Computed values

DFT-LDA gives tetragonal LaSc4 (space group I4/mmm) a density of states within about 0.2 eV of the Fermi level of 1.868 states/eV per atom.
optB86b-vdW gives tetragonal ScNi2Al (space group P4/mmm) a density of states within about 0.2 eV of the Fermi level of 0.641 states/eV per atom and a mean Fermi velocity of 4.428 10⁵ m/s.
DFT (PBEsol) predicts that orthorhombic Ge5Si2C (space group Cmm2) (at 4 gigapascals) has a density of states within about 0.2 eV of the Fermi level of 0.072 states/eV per atom.
DFT-LDA predicts that trigonal Cu2In3 (space group P-3m1) has a density of states within about 0.2 eV of the Fermi level of 0.392 states/eV per atom, an elastic constant C11 of 95.19 GPa, an elastic constant C12 of 94.54 GPa, an elastic constant C13 of 60.59 GPa, an elastic constant C33 of 132.4 GPa and an elastic constant C44 of 10.86 GPa.
TASK predicts that cubic ScCu4Au (space group F-43m) (in the ScNi4Au lattice) has a density of states within about 0.2 eV of the Fermi level of 0.506 states/eV per atom.
r2SCAN meta-GGA gives tetragonal SrW2Si2C (space group P4/mmm) a density of states within about 0.2 eV of the Fermi level of 0.396 states/eV per atom, a Drude plasma energy (mean over directions) of 3.693 eV, a Drude plasma energy (in the basal plane) of 4.212 eV, a Drude plasma energy (along c) of 2.333 eV, a resistivity times mean free path, ρλ (mean over directions) of 17.27 10⁻¹⁶ Ω m² and a resistivity times mean free path, ρλ (in the basal plane) of 13.56 10⁻¹⁶ Ω m².
r2SCAN+rVV10 predicts that tetragonal Sn2C (space group I-4m2) has a density of states within about 0.2 eV of the Fermi level of 0.329 states/eV per atom.
SOGGA gives tetragonal CaCdYZn (space group P4mm) a density of states within about 0.2 eV of the Fermi level of 0.759 states/eV per atom and a mean Fermi velocity of 3.860 10⁵ m/s.
r2SCAN meta-GGA predicts that YPt2Cu (space group P4/mmm) (on the lattice of YPt2Pd) has a density of states within about 0.2 eV of the Fermi level of 0.197 states/eV per atom, a mean Fermi velocity of 7.162 10⁵ m/s, a Drude plasma energy (mean over directions) of 4.157 eV, a Drude plasma energy (in the basal plane) of 4.019 eV, a Drude plasma energy (along c) of 4.421 eV and a resistivity times mean free path, ρλ (mean over directions) of 22.78 10⁻¹⁶ Ω m².
DFT (PBEsol) gives monoclinic TaAl (space group P21/m) a density of states within about 0.2 eV of the Fermi level of 0.497 states/eV per atom, a mean Fermi velocity of 4.231 10⁵ m/s, a Drude plasma energy (mean over directions) of 4.267 eV and a resistivity times mean free path, ρλ (mean over directions) of 14.05 10⁻¹⁶ Ω m².
DFT-LDA gives PtCu2Al (space group F-43m) a density of states within about 0.2 eV of the Fermi level of 0.320 states/eV per atom and a mean Fermi velocity of 10.08 10⁵ m/s.
DFT (PBEsol) gives B2 CoFe (space group Pm-3m) (-3% biaxial strain in the (111) plane) a density of states within about 0.2 eV of the Fermi level of 0.814 states/eV per atom, a mean Fermi velocity of 3.552 10⁵ m/s, a spin polarisation near the Fermi level of -62.56 %, a largest spin moment on one atom of 2.714 μB, an energy relative to the unstrained cell of 32.10 meV/atom and a mean in-plane stress, positive in tension of -15.79 GPa. In experiments on unstrained CoFe (ordered CsCl type, Pm-3m), the ordered moment is 3.05 μB (for Fe, approximate).
optB86b-vdW gives rhombohedral ordered Mg0.75Zn0.25Te (space group R-3m) a density of states within about 0.2 eV of the Fermi level of 0.215 states/eV per atom.
HSE06+D3(BJ) predicts that HfV2S4Se2 (space group P-3m1) (on the lattice of HfZr2S4Se2) has a density of states within about 0.2 eV of the Fermi level of 0.309 states/eV per atom, a spin polarisation near the Fermi level of 76.35 % and a largest spin moment on one atom of 1.675 μB.
DFT (PBEsol) predicts that tetragonal BaMgAl3 (space group I-4m2) (uniaxial strain ∥ [100]: +2%) has a density of states within about 0.2 eV of the Fermi level of 0.371 states/eV per atom, an energy relative to the unstrained cell of 2.164 meV/atom and a uniaxial stress, positive in tension of 1.412 GPa.
PBEsol+SOC gives Ta3TiC2Sn2 (space group P3m1) a density of states within about 0.2 eV of the Fermi level of 0.460 states/eV per atom.